Computed values

## amorphous In-Ga-Zn-O (In:Ga:Zn = 5:1:3), In atom (bonded to 5 O; 3.66 Å from the defect) at interstitial H (charge -1; as H on metal; nearest metals In at 1.8 Å, In at 1.9 Å, Zn at 2.7 Å, Zn at 3.4 Å and In at 3.4 Å)
r2SCAN meta-GGA results
remark: not checked against measurements; a learned potential made the glass; usually not the lowest form at this charge; includes a lasting rearrangement of the glass; without the cell's charged background, about 0.2 eV higher per unit of positive charge; with the core hole its sign may differ
In 1s BE shift (initial state only) vs. mean In BE of the defect-free film: 0.17 eV
initial-state In 1s core-level shift (CLS) from the same atom's binding energy in the pristine structure: 0.00 eV

## amorphous In-Ga-Zn-O (In:Ga:Zn = 1:3:2), In atom (bonded to 6 O; 3.65 Å from the defect) at an O vacancy (charge 0; the missing O was bonded to 2 Ga and 1 Zn; nearest metals Ga at 1.5 Å, Ga at 1.5 Å, Zn at 2.0 Å, Ga at 2.9 Å and Zn at 3.5 Å)
r2SCAN meta-GGA results
remark: not checked against measurements; a learned potential made the glass; with the core hole its sign may differ
In 1s BE shift (initial state only) vs. mean In BE of the defect-free film: -0.05 eV
initial-state In 1s core-level shift (CLS) from the same atom's binding energy in the pristine structure: 0.02 eV

## amorphous ternary oxide containing indium and zinc in a mole ratio of 5 to 1, In atom (bonded to 5 O; 2.47 Å from the defect) at interstitial H (charge +1; as a hydroxyl; nearest metals In at 2.5 Å, In at 2.6 Å, In at 2.7 Å, In at 2.8 Å and In at 3.2 Å)
r2SCAN meta-GGA results
remark: not checked against measurements; a learned potential made the glass; without the cell's charged background, about 0.2 eV higher per unit of positive charge; with the core hole its sign may differ
In 1s BE shift (initial state only) vs. mean In BE of the defect-free film: 0.11 eV
initial-state In 1s core-level shift (CLS) from the same atom's binding energy in the pristine structure: 0.21 eV

## amorphous InGaZnO₄, In atom (bonded to 5 O; to 6 O without the defect; 2.81 Å from the defect) at an O vacancy with one H 2.6 Å away (charge -1; as H on metal; the missing O was bonded to 1 In, 1 Ga and 1 Zn; the metals nearest to the vacant site are In at 1.5 Å, Ga at 1.6 Å, Ga at 2.6 Å, Ga at 3.5 Å and Ga at 3.6 Å)
r2SCAN meta-GGA results
remark: not checked against measurements; a learned potential made the glass; the structure isn't a minimum in HSE06; metals trap two of the electrons, and in HSE06 such forms are almost never as stable as charge +1; without the cell's charged background, about 0.2 eV higher per unit of positive charge; with the core hole its sign may differ
In 1s BE shift (initial state only) vs. mean In BE of the defect-free film: 0.36 eV
initial-state In 1s core-level shift (CLS) from the same atom's binding energy in the pristine structure: 0.32 eV

## amorphous In-Ga oxide (In:Ga = 1:2), In atom (bonded to 5 O; 3.13 Å from the defect) at an O vacancy (charge +2; the missing O was bonded to 3 Ga; nearest metals Ga at 1.8 Å, Ga at 2.1 Å, Ga at 2.8 Å, In at 3.1 Å and Ga at 3.5 Å)
r2SCAN meta-GGA results
remark: not checked against measurements; a learned potential made the glass; without the cell's charged background, about 0.2 eV higher per unit of positive charge; with the core hole its sign may differ
In 1s BE shift (initial state only) vs. mean In BE of the defect-free film: 0.30 eV
initial-state In 1s core-level shift (CLS) from the same atom's binding energy in the pristine structure: 0.06 eV

## amorphous ternary oxide containing indium and zinc in a mole ratio of 1 to 1, In atom (bonded to 4 O and 1 H; to 5 O without the defect; 1.99 Å from the defect) at an O vacancy holding one H (charge +1; as H on metal; the missing O was bonded to 2 In and 2 Zn; nearest metals Zn at 1.9 Å, In at 2.1 Å, In at 2.2 Å, Zn at 2.3 Å and Zn at 3.0 Å)
r2SCAN meta-GGA results
remark: not checked against measurements; a learned potential made the glass; without the cell's charged background, about 0.2 eV higher per unit of positive charge; with the core hole its sign may differ
In 1s BE shift (initial state only) vs. mean In BE of the defect-free film: 0.21 eV
initial-state In 1s core-level shift (CLS) from the same atom's binding energy in the pristine structure: 0.45 eV

## amorphous In₂O₃, In atom (bonded to 6 O; 3.88 Å from the defect) at an O vacancy holding one H (charge +1; as H on metal; the missing O was bonded to 4 In; nearest metals In at 2.0 Å, In at 2.1 Å, In at 2.2 Å, In at 2.9 Å and In at 3.5 Å)
r2SCAN meta-GGA results
remark: not checked against measurements; a learned potential made the glass; without the cell's charged background, about 0.2 eV higher per unit of positive charge; with the core hole its sign may differ
In 1s BE shift (initial state only) vs. mean In BE of the defect-free film: 0.40 eV
initial-state In 1s core-level shift (CLS) from the same atom's binding energy in the pristine structure: -0.03 eV

## amorphous In-Ga-Zn oxide (In:Ga:Zn = 5:1:6), In atom (with a share of the trapped electrons; neighbours O at 2.11, 2.12 and 2.20 Å; nearest metal Zn at 3.06 Å; 1.71 Å from the defect) at an O vacancy with one H 2.7 Å away (charge -1; as H on metal; the missing O was bonded to 2 In and 2 Zn; the metals nearest to the vacant site are In at 1.7 Å, Zn at 1.9 Å, In at 2.0 Å, Zn at 2.7 Å and Ga at 3.6 Å)
r2SCAN meta-GGA results
remark: not checked against measurements; a learned potential made the glass; it may ionize in a larger cell; metals trap two of the electrons, and in HSE06 such forms are almost never as stable as charge +1; without the cell's charged background, about 0.2 eV higher per unit of positive charge; with the core hole its sign may differ
In 1s BE shift (initial state only) vs. mean In BE of the defect-free film: -0.17 eV
initial-state In 1s core-level shift (CLS) from the same atom's binding energy in the pristine structure: -0.08 eV

## amorphous In-Ga-Zn-O (In:Ga:Zn = 2:1:3), In atom (bonded to 5 O and 1 H; to 6 O without the defect; 1.96 Å from the defect) at an O vacancy holding two H (charge 0; as two H on metals; the missing O was bonded to 3 In and 1 Zn; nearest metals In at 2.0 Å, In at 2.1 Å, Zn at 2.5 Å, In at 2.6 Å and Zn at 3.2 Å)
r2SCAN meta-GGA results
remark: not checked against measurements; a learned potential made the glass; with the core hole its sign may differ
In 1s BE shift (initial state only) vs. mean In BE of the defect-free film: 0.33 eV
initial-state In 1s core-level shift (CLS) from the same atom's binding energy in the pristine structure: 0.21 eV

## amorphous In-Ga-Zn-O (In:Ga:Zn = 3:1:1), In atom (with a share of the trapped electrons; neighbours O at 2.12, 2.16, 2.31 and 2.39 Å; nearest metal Zn at 3.13 Å; 1.86 Å from the defect) at an O vacancy (charge 0; the missing O was bonded to 4 In; nearest metals In at 1.9 Å, In at 2.3 Å, In at 2.6 Å, In at 2.6 Å and In at 2.8 Å)
r2SCAN meta-GGA results
remark: not checked against measurements; a learned potential made the glass; it may ionize in a larger cell; with the core hole its sign may differ
In 1s BE shift (initial state only) vs. mean In BE of the defect-free film: 0.23 eV
initial-state In 1s core-level shift (CLS) from the same atom's binding energy in the pristine structure: 0.16 eV

## amorphous ternary oxide containing indium and gallium in a mole ratio of 3 to 1, In atom (with a share of the trapped electrons; neighbours O at 2.09, 2.15 and 2.32 Å; nearest metal In at 2.85 Å; 3.81 Å from the defect) at interstitial H (charge -1; as a hydroxyl; nearest metals In at 2.5 Å, In at 2.5 Å, In at 2.6 Å, In at 2.8 Å and In at 3.2 Å)
r2SCAN meta-GGA results
remark: not checked against measurements; a learned potential made the glass; metals trap two of the electrons, and in HSE06 such forms are almost never as stable as charge +1; includes a lasting rearrangement of the glass; without the cell's charged background, about 0.2 eV higher per unit of positive charge; with the core hole its sign may differ
In 1s BE shift (initial state only) vs. mean In BE of the defect-free film: 0.48 eV
initial-state In 1s core-level shift (CLS) from the same atom's binding energy in the pristine structure: 0.08 eV

## amorphous In-Ga-Zn-O (In:Ga:Zn = 4:1:1), In atom (bonded to 6 O; 3.95 Å from the defect) at an O vacancy (charge 0; the missing O was bonded to 3 In; nearest metals In at 1.5 Å, In at 2.3 Å, In at 2.8 Å, In at 3.8 Å and In at 3.9 Å)
r2SCAN meta-GGA results
remark: not checked against measurements; a learned potential made the glass; includes a lasting rearrangement of the glass; with the core hole its sign may differ
In 1s BE shift (initial state only) vs. mean In BE of the defect-free film: -0.54 eV
initial-state In 1s core-level shift (CLS) from the same atom's binding energy in the pristine structure: -0.21 eV

## amorphous ternary oxide containing indium and gallium in a mole ratio of 2 to 1, In atom (bonded to 6 O; 2.38 Å from the defect) at interstitial H (charge -1; as a hydroxyl; nearest metals In at 2.1 Å, In at 2.4 Å, In at 2.4 Å, In at 2.7 Å and In at 2.8 Å)
r2SCAN meta-GGA results
remark: not checked against measurements; a learned potential made the glass; the structure isn't a minimum in HSE06; it may ionize in a larger cell; metals trap two of the electrons, and in HSE06 such forms are almost never as stable as charge +1; without the cell's charged background, about 0.2 eV higher per unit of positive charge; with the core hole its sign may differ
In 1s BE shift (initial state only) vs. mean In BE of the defect-free film: -0.03 eV
initial-state In 1s core-level shift (CLS) from the same atom's binding energy in the pristine structure: 0.21 eV

## amorphous In-Ga-Zn-O (In:Ga:Zn = 1:4:1), In atom (neighbours O at 2.18, 2.20, 2.21, 2.26 and 2.47 Å; H at 1.78 Å; nearest metal Zn at 3.24 Å; 1.78 Å from the defect) at an O vacancy holding two H (charge 0; as two H on metals; the missing O was bonded to 1 In, 1 Ga and 1 Zn; nearest metals Zn at 2.1 Å, Ga at 2.2 Å, In at 2.6 Å, Ga at 2.8 Å and Zn at 3.1 Å)
r2SCAN meta-GGA results
remark: not checked against measurements; a learned potential made the glass; with the core hole its sign may differ
In 1s BE shift (initial state only) vs. mean In BE of the defect-free film: -0.03 eV
initial-state In 1s core-level shift (CLS) from the same atom's binding energy in the pristine structure: -0.32 eV

## amorphous ternary oxide containing indium and zinc in a mole ratio of 1 to 3, In atom (with a share of the trapped electrons; neighbours O at 2.19, 2.24, 2.24 and 2.34 Å; nearest metal Zn at 2.78 Å; 2.46 Å from the defect) at interstitial H (charge -1; as a hydroxyl; nearest metals In at 2.5 Å, Zn at 2.5 Å, Zn at 2.6 Å, Zn at 2.6 Å and Zn at 2.7 Å)
r2SCAN meta-GGA results
remark: not checked against measurements; a learned potential made the glass; it may ionize in a larger cell; metals trap two of the electrons, and in HSE06 such forms are almost never as stable as charge +1; includes a lasting rearrangement of the glass; without the cell's charged background, about 0.2 eV higher per unit of positive charge; with the core hole its sign may differ
In 1s BE shift (initial state only) vs. mean In BE of the defect-free film: 0.26 eV
initial-state In 1s core-level shift (CLS) from the same atom's binding energy in the pristine structure: 0.26 eV

## amorphous In-Ga-Zn-O (In:Ga:Zn = 3:1:2), In atom (bonded to 5 O; 3.98 Å from the defect) at an O vacancy holding one H (charge -1; as H on metal; the missing O was bonded to 1 In and 3 Zn; nearest metals Zn at 1.7 Å, Zn at 1.9 Å, In at 2.0 Å, Zn at 2.1 Å and Zn at 3.3 Å)
r2SCAN meta-GGA results
remark: not checked against measurements; a learned potential made the glass; it may ionize in a larger cell; metals trap two of the electrons, and in HSE06 such forms are almost never as stable as charge +1; without the cell's charged background, about 0.2 eV higher per unit of positive charge; with the core hole its sign may differ
In 1s BE shift (initial state only) vs. mean In BE of the defect-free film: 0.13 eV
initial-state In 1s core-level shift (CLS) from the same atom's binding energy in the pristine structure: 0.08 eV

## amorphous In-Ga-Zn-O (In:Ga:Zn = 10:1:1), In atom (bonded to 5 O; 3.14 Å from the defect) at interstitial H (charge +1; as a hydroxyl; nearest metals In at 2.7 Å, In at 2.7 Å, In at 2.9 Å, Zn at 3.1 Å and In at 3.1 Å)
r2SCAN meta-GGA results
remark: not checked against measurements; a learned potential made the glass; without the cell's charged background, about 0.2 eV higher per unit of positive charge; with the core hole its sign may differ
In 1s BE shift (initial state only) vs. mean In BE of the defect-free film: -0.13 eV
initial-state In 1s core-level shift (CLS) from the same atom's binding energy in the pristine structure: -0.10 eV